Calculated properties

- strontium platinum gallium germanide (Sr2Pt6GaGe) (C2/m, no. 12): r2SCAN meta-GGA Vzz(Sr) -1.09 ×10²¹ V/m², strontium electric field gradient (EFG) asymmetry parameter 0.75, size of the Sr NMR quadrupolar coupling CQ 8.01 MHz, highest Sr NQR frequency 1.27 MHz, Vzz(Ga) -11.5 ×10²¹ V/m², gallium electric field gradient (EFG) asymmetry parameter 0.17
- potassium neptunium zirconium sulfide (K2NpZr2S6) (C2/m, no. 12): r2SCAN+rVV10 plasma energy ħω_p 1.56 eV, rms Fermi velocity ⟨v_F²⟩^(1/2) 2.49 ×10⁵ m/s, electrical resistivity times electron MFP 55.4 ×10⁻¹⁶ Ω m², ωp,min 0.59 eV, maximum plasma energy ħω_p 1.92 eV, product of bulk resistivity and mean free path (ρ0λ) along the optimal axis 37.3 ×10⁻¹⁶ Ω m²
- Nb-Ir-Al compound NbIr3Al2 (P4/mmm, no. 123): r2SCAN meta-GGA plasma energy ħω_p 6.12 eV, rms Fermi velocity ⟨v_F²⟩^(1/2) 8.62 ×10⁵ m/s, electrical resistivity times electron MFP 11.8 ×10⁻¹⁶ Ω m², ωp,min 5.94 eV, maximum plasma energy ħω_p 6.20 eV, product of bulk resistivity and mean free path (ρ0λ) along the optimal axis 10.9 ×10⁻¹⁶ Ω m²
- Na2Ni3(PO4)2(OH)2 (C2/m, no. 12): HSE06 hybrid DFT calculated E_gap 5.33 eV